Calculated properties

When MoO₂Br₂* on CH₃-precovered Si-terminated t-MoSi₂(112) (6.5 CH₃ per nm²) (supercell area of 1.24 nm²) is calculated with optB88-vdW//rev-vdW-DF2 (remark: the same calculation in rev-vdW-DF2 missed its lab check on clean surfaces; the surface itself rearranges; the layer rearranges into a higher form than its reference, and a lower one may exist; it may split as it lands; an adsorbed state may be short-lived; the layer has a lower arrangement that the search missed; may include a further rebuilding of the surface), the adsorption energy relative to that on the clean surface (positive = destabilized) is 1.42 eV. We ran r²SCAN on r²SCAN+rVV10 geometries on a Ga atom (in C2H6GaO; bonded to O and C, and to 2 O of the surface) of the adsorbed product of the step O-GaEt2* + H2O → O-GaEt(OH)* + C2H6 (earlier: GaEt3 binds at O-H and loses Et as C2H6) on amorphous InGaZnO4 with 6.9 OH per nm² (coverage 0.86 per nm²) (remark: one small patch, and a learned potential made the glass; the surface is metastable, as it has a lower form; the product may have lower forms) and found that its atoms-in-molecules (AIM) charge on Ga in the ground state is 1.66 e, its Bader charge on Ga in the core-hole state, including the charge of the hole is 2.00 e and its core-hole-induced increase in the adsorbate's Bader electron count (overestimates CT) is 0.33. We ran r²SCAN-D4//ωB97X-D3(BJ) on the gas-phase ligand-exchange reaction RuOF₄ + Al(CH₃)₂Cl → RuOClF₃ + Al(CH₃)₂F (remark: not checked against measurements) and found that its reaction enthalpy ΔHr (298 K) is -57.7 kJ mol⁻¹. When a Cd(Ta) center in Ta₃N₅ in #63 (8f Wyckoff site, 6 N neighbours, mean distance 2.09 Å) is calculated with r2SCAN (remark: this charge state isn't settled), the Cd local moment for q = 0 (PAW sphere) is 0.00 Bohr magnetons. We ran r²SCAN ΔSCF on an O atom (neighbours Zn at 1.81 Å (which has 3 O), Ga at 1.86 Å (4 O), Zn at 1.99 Å (4 O); 2.44 Å from the defect) at an O vacancy (charge +2; the missing O was bonded to 1 Ga and 3 Zn; nearest metals Ga at 2.1 Å, Zn at 2.4 Å, Zn at 2.4 Å, Zn at 2.6 Å and Zn at 3.3 Å) in amorphous Ga-Zn mixed oxide with a molar Ga-to-Zn ratio of 1:2 (remark: not checked against measurements; a learned potential made the glass; includes a lasting rearrangement of the glass; without the cell's charged background, about 0.2 eV higher per unit of positive charge) and found that its EB(O 1s) − ⟨EB(O 1s, defect-free film)⟩ is -0.42 eV. When InGaZnO4 (R3m) with W on 6.25% of the Ga sites (7.7×10²⁰ cm⁻³) (crystal with Ga and Zn in separate layers, periodic array of neutral dopants, at the undoped r2SCAN lattice, site symmetry 3m, no spin-orbit coupling) is calculated with r2SCAN (remark: not checked against measurements; another form is close in energy, and other methods may prefer it), the fraction of the conduction band edge state on tungsten is 0.7 % and the spin splitting at the bottom of the conduction band (E_minority − E_majority) is 0.020 eV. When Pca2₁ Hf₀.₅Zr₀.₅O₂ with La on 6.25% and P on 6.25% of the cation sites (fully relaxed at zero stress, one Hf₁₄Zr₁₄La₂P₂O₆₄ special quasirandom structure, uniform switching path that exchanges the polar and spacer layers) is calculated with r²SCAN+rVV10 (remark: the polar phase is strongly distorted; a more distorted form of the stress-free polar phase is lower), the average displacement of the anions with respect to the cations is 0.462 angstrom and the anion effective charge Z_eff averaged over its displacement is -1.99 e. When the monocation [Mn(SO₄)(H₂O)₅]⁺ in water solution (octahedral, quintet, ligand bound by 1 sulfuryl O; ligand, in any protonation state: sulfate) is calculated with B3LYP-D4/C-PCM with no outer waters, the Mn–O bond length to the sulfuryl donor is 1.837 angstrom, the shortest Mn–O(aqua) bond length is 1.982 angstrom and the largest Mn–Ow bond distance is 2.185 angstrom. We ran r²SCAN+rVV10 on the etch step *AsH + HI(g) → I (on 1 Ga) + *AsH-H (HI splitting its H-I bond) on fully OH- and H-capped GaAs(110), with one OH atop each uppermost Ga and one H atop each uppermost As (1.35 nm² supercell) (remark: the surface is metastable, as it has a lower form) and found that its length of the newly formed As-H bond in the product is 1.50 angstrom. We ran ωB97X-D3(BJ) on the gas-phase insertion SiH(CH3)3 + GeH2 → CH3Si(CH3)2GeH3 and found that its entropy change from separated reactants to the transition state on the singlet potential energy surface at 298 K and 1 bar is -145.9 J/(mol K) and its ΔE_ZPE (singlet TS minus separated reactants) is 7.3 kJ mol⁻¹. When an O atom (bonded to 2 Si at 1.65 to 1.66 Å with an angle of 144°; 3.3 Å from the defect's centre; 2.8 Å into the amorphous SiO2 from the SiO2/HfO2 interface nearest the channel's lower face) at a Si dangling bond (backed by two Ge and one Si) with added S (charge -1; 0.2 Å into the Si0.75Ge0.25 from the Si0.75Ge0.25/SiO2 interface at the channel's lower face) in a stack of HfO2/SiO2 on Si0.75Ge0.25(001) strained to Si is calculated with PBEsol ΔSCF on HSE06 geometries (remark: atoms' shifts narrowly missed their lab check; one small model of the interface; the alloy is an ordered stand-in), the O 1s core-level shift relative to the same atom in the defect-free structure is -0.51 eV, the ΔEB^initial(O 1s) vs. the same atom without the defect is -0.36 eV and the O 1s chemical shift due to final-state effects, relative to the same atom in the defect-free system is -0.15 eV. We ran r²SCAN+rVV10 on the reaction Si-O + H2S → Si-SH + H-O of one molecule with one Si-O bond in a-SiO₂ (1 OH per 6 Si, Si₃₆O₇₅H₆ supercell) (at one 1.61 Å Si–O bond picked for a low product, with the attacked Si bonded to 4 O, and the leaving O to 2 Si at 141° to the bond, before the molecule arrives) (remark: the glass is a bond-switching model) and found that its net charge on the attacked Si by Bader partitioning is 3.27 e and its Bader effective charge of the departing O atom is -1.64 e. When Ti substituting for Sc at the coincidence interface of Al3Sc(111) with N-terminated WC-type TaN(0001) (one solute atom per 0.87 nm², matched at 1:4 surface cells, rotated by 0°, TaN strained by -1.6% and -1.6%) is calculated with r2SCAN (remark: this method missed its lab check; an idealized interface, with no sites tried inside the TaN; the conductor would break within itself first; the fracture surfaces are metastable), the change in ideal work of separation per segregant atom, Rice-Wang thermodynamic model, segregant on the Al₃Sc fracture surface (negative if embrittling) is -0.27 eV and the change in ideal work of separation per unit area on solute segregation, solute remaining on the Al₃Sc surface is -0.05 J m⁻². We ran HSE06 on r²SCAN geometries on a Zn atom (bonded to 4 O; 3.51 Å from the defect) at an O vacancy (charge +2; the missing O was bonded to 2 Ga and 1 Zn; nearest metals Ga at 2.3 Å, Zn at 2.3 Å, Ga at 2.4 Å, Ga at 3.1 Å and Ga at 3.4 Å) in amorphous Ga-Zn mixed oxide with a molar Ga-to-Zn ratio of 2:1 (remark: such values missed their lab check; a learned potential made the glass) and found that its C_Q (e²qQ/h) of ⁶⁷Zn is 13.0 MHz. When CH₂CHNH₂ on Co/Si-terminated CoSi₂(110) is calculated with r²SCAN+rVV10//rev-vdW-DF2 (remark: the same calculation in rev-vdW-DF2 missed its lab check), the adsorption energy, with more negative values meaning stronger binding is -1.80 eV and the E_f [CH₄(g)/NH₃(g)/H₂(g) reference] is 1.33 eV. We ran r2SCAN on Re segregated at the Σ5 (210)[001] symmetric tilt grain boundary in bcc W (solute coverage of one atom per 0.90 nm²) (remark: this method missed its lab check) and found that its E_seg,min (from a bulk W substitutional site, negative if bound) is -0.57 eV.